DFT results

Within r2SCAN+U, MnTi3P6O24 (space group R3, No. 146) is found to have a manganese site moment of 2.52 μB.
Within r2SCAN, MnCu3S4 (space group Pmn2_1, No. 31) is found to have a manganese site moment of 3.04 μB.
Within r2SCAN+U, CrMn2NaF8 (space group Cmmm, No. 65) is found to have a manganese site moment of 4.22 μB and a chromium site moment of 2.46 μB.
NpCoSrO5 (space group C2/c, No. 15) was studied in r2SCAN+U, where its cobalt site moment equals 2.45 μB and its neptunium site moment equals 1.10 μB.
Be2CuBaF8 (space group C2/m, No. 12) was studied in r2SCAN, where its copper site moment equals 0.80 μB.
Within r2SCAN, Eu2(C2O4)(HPO3)2·4H2O (space group P-1, No. 2) is found to have a europium site moment of 5.95 μB.
Within r2SCAN, Ni3Cr4Sc2C3 (space group C2/c, No. 15) is found to have a scandium site moment of -0.06 μB.
K2Np2TiS6 (space group C2/m) was studied in r2SCAN+rVV10, where its neptunium site moment equals 3.44 μB and its titanium site moment equals 0.47 μB.
PdNi3Cr (space group P-1, No. 2) was studied in r2SCAN, where its palladium site moment equals 0.13 μB.
CoMnSi2 (space group P2_1, No. 4) was studied in r2SCAN, where its manganese site moment equals 1.79 μB and its cobalt site moment equals 0.45 μB.
Within r2SCAN+U, PdCoNa2O4 (space group P2/m, No. 10) is found to have a palladium site moment of 0.51 μB.
MnCa2SrCl8 (space group P2/m, No. 10) was studied in r2SCAN+U+rVV10, where its manganese site moment equals 4.51 μB.